Simulation summary

Crystal; Space group; Case; Theory; Remark; Result
Hf-site-substituted SrHfO3 in the perovskite structure (6 Sn per 8 f.u.); -; one quasi-random cell, stress-free; DFT (PBEsol); not checked against measurements; E − 0.25 E(perovskite SrHfO3) − 0.75 E(perovskite SrSnO3) -25.9 meV per formula unit
a free-standing (-201) film of 6 cation layers cut from θ (C2/m) Al2O3; -; indexed on a 11.8 × 2.9 × 5.6 Å cell, 2×1 cell, with 2 H2O taken up on each face per 41 Å² cell; r2SCAN+rVV10; not checked against measurements; "mean cation–anion bond length in cation layer 1 (numbered from the surface, average of the two faces) 1.845 Å; mean cation–anion bond length in cation layer 2 (numbered from the surface, average of the two faces) 1.843 Å; mean cation–anion bond length in cation layer 3 (numbered from the surface, average of the two faces) 1.852 Å"
β-Ga2O3; C2/m, #12; Nb dopant on a Ga site (Nb_{Ga}), octahedral Ga site, charge +1, 1 unpaired electron, no free-carrier scattering, 1e20 defects/cm³; r2SCAN + T-matrix and Boltzmann transport; "this method missed its lab check on dopants that give free carriers; the defect's scattering is probably a little low; leaves out scattering by the defect's spin or reorientation"; "average phonon-defect scattering rate at 1.5 THz due to force-constant changes only 0.51 ns⁻¹; average phonon-defect scattering rate at 2 THz due to force-constant changes only 2.8 ns⁻¹; average phonon-defect scattering rate at 3 THz due to force-constant changes only 35 ns⁻¹; average phonon-defect scattering rate at 4 THz due to force-constant changes only 42 ns⁻¹; average phonon-defect scattering rate at 6 THz due to force-constant changes only 28 ns⁻¹"
free-standing ZrO2 slab (parent phase: tetragonal P42/nmc, orientation: (101), cation layers: 6); -; indexed on a 3.6 × 3.6 × 5.2 Å cell, with 2 H2O taken up on each face, doped with 1 Sr for Zr and 1 O vacancy per 45 Å² cell, dopants in the outermost cation layer; r2SCAN+rVV10; "this method missed its lab check; includes a rearrangement of a face with the dopants in the middle"; energy of segregation from the centre of the film (negative if favourable) -1.995 eV per Sr